Within LAK on r²SCAN geometries, an O atom (bonded to 3 Ga; 2.39 Å from the defect) at interstitial H (charge +1; as a hydroxyl; nearest metals Ga at 2.4 Å, Ga at 2.5 Å, Ga at 2.9 Å, Ga at 3.0 Å and Ga at 3.0 Å) in amorphous Ga-Zn-O with Ga:Zn = 5:1 (remark: such values missed their lab check; a learned potential made the glass) is found to have a ¹⁷O QCC (C_Q) of -3.56 MHz. An O atom (bonded to 1 In and 2 Ga at 1.87 to 2.11 Å) in non-crystalline In–Ga–Zn oxide with [In]:[Ga]:[Zn] = 3:2:1 (no defects, quench #5) was studied in DFT-r2SCAN (remark: such values missed their lab check; a learned potential made the glass), where its ¹⁷O QCC (C_Q) equals 5.67 MHz and its quadrupole asymmetry parameter η equals 0.76. Within HSE06 on r²SCAN geometries, an O atom (bonded to 4 In at 2.11 to 2.30 Å) in amorphous In-Zn-O with In:Zn = 2:1 (no defects, quench #4) (remark: such values missed their lab check; a learned potential made the glass) is found to have a ¹⁷O QCC (C_Q) of 4.67 MHz. Within DFT-r2SCAN, an O atom (bonded to 1 In and 2 Ga; 3.06 Å from the defect) at interstitial H (charge -1; as H on metal; nearest metals Ga at 1.5 Å, Ga at 2.7 Å, Ga at 2.9 Å, In at 3.2 Å and Ga at 3.3 Å) in amorphous In-Ga oxide (In:Ga = 1:5) (remark: such values missed their lab check; a learned potential made the glass; usually not the lowest form at this charge; includes a lasting rearrangement of the glass) is found to have a ¹⁷O QCC (C_Q) of 3.72 MHz and a quadrupole asymmetry parameter η of 0.52. An O atom (bonded to 3 Ga; 3.44 Å from the defect) at an O vacancy (charge +2; the missing O was bonded to 3 Ga; nearest metals Ga at 1.9 Å, Ga at 2.4 Å, Ga at 2.7 Å, Ga at 3.0 Å and Ga at 3.2 Å) in amorphous form of Ga2O3 was studied in LAK on r²SCAN geometries (remark: such values missed their lab check; a learned potential made the glass), where its ¹⁷O QCC (C_Q) equals 5.73 MHz. An O atom (bonded to 3 In; 3.97 Å from the defect) at an O vacancy holding one H (charge -1; as H on metal; the missing O was bonded to 3 In and 1 Ga; nearest metals In at 1.9 Å, In at 2.0 Å, Ga at 2.1 Å, In at 2.7 Å and Ga at 3.7 Å) in amorphous In-Ga-O with In:Ga = 3:1 was studied in DFT-r2SCAN (remark: such values missed their lab check; a learned potential made the glass; it may ionize in a larger cell; metals trap two of the electrons, and in HSE06 such forms are almost never as stable as charge +1), where its ¹⁷O QCC (C_Q) equals 4.77 MHz and its quadrupole asymmetry parameter η equals 0.17. An O atom (bonded to 1 In and 2 Ga at 1.85 to 2.24 Å) in non-crystalline In–Ga–Zn oxide with [In]:[Ga]:[Zn] = 1:1:2 (no defects, quench #7) was studied in DFT-r2SCAN (remark: such values missed their lab check; a learned potential made the glass), where its ¹⁷O QCC (C_Q) equals 4.36 MHz and its quadrupole asymmetry parameter η equals 0.72. Within HSE06 on r²SCAN geometries, an O atom (bonded to 4 Zn at 1.92 to 2.02 Å) in amorphous In-Zn-O with In:Zn = 1:3 (no defects, quench #6) (remark: such values missed their lab check; a learned potential made the glass; the sign means little, as η is near 1) is found to have a ¹⁷O QCC (C_Q) of -2.82 MHz. An O atom (bonded to 1 In, 1 Ga and 2 Zn at 1.86 to 2.20 Å) in non-crystalline In–Ga–Zn oxide with [In]:[Ga]:[Zn] = 1:3:2 (no defects, quench #6) was studied in DFT-r2SCAN (remark: such values missed their lab check; a learned potential made the glass), where its ¹⁷O QCC (C_Q) equals 4.34 MHz and its quadrupole asymmetry parameter η equals 0.43. Within LAK on r²SCAN geometries, an O atom (bonded to 2 Ga and 1 Zn; 2.75 Å from the defect) at interstitial H (charge +1; as a hydroxyl; nearest metals Ga at 2.4 Å, Ga at 2.5 Å, Zn at 2.8 Å, In at 3.4 Å and Zn at 3.5 Å) in non-crystalline In–Ga–Zn oxide with [In]:[Ga]:[Zn] = 1:3:6 (remark: such values missed their lab check; a learned potential made the glass) is found to have a ¹⁷O QCC (C_Q) of 4.74 MHz. An O atom (bonded to 2 In, 1 Ga and 1 Zn; to 1 In, 1 Ga and 1 Zn without the defect; 3.01 Å from the defect) at an O vacancy holding one H (charge -1; as H on metal; the missing O was bonded to 1 In, 1 Ga and 2 Zn; nearest metals Zn at 1.8 Å, Zn at 1.9 Å, Ga at 2.1 Å, In at 2.4 Å and In at 3.4 Å) in non-crystalline In–Ga–Zn oxide with [In]:[Ga]:[Zn] = 2:3:1 was studied in DFT-r2SCAN (remark: such values missed their lab check; a learned potential made the glass; metals trap two of the electrons, and in HSE06 such forms are almost never as stable as charge +1; the sign means little, as η is near 1), where its ¹⁷O QCC (C_Q) equals 3.59 MHz and its quadrupole asymmetry parameter η equals 0.92. Within LAK on r²SCAN geometries, an O atom (bonded to 2 In and 1 Ga; 3.07 Å from the defect) at an O vacancy (charge 0; the missing O was bonded to 4 In; nearest metals In at 1.8 Å, In at 1.9 Å, In at 1.9 Å, In at 3.6 Å and In at 3.7 Å) in amorphous In-Ga-Zn oxide (In:Ga:Zn = 5:1:3) (remark: such values missed their lab check; a learned potential made the glass) is found to have a ¹⁷O QCC (C_Q) of 4.45 MHz.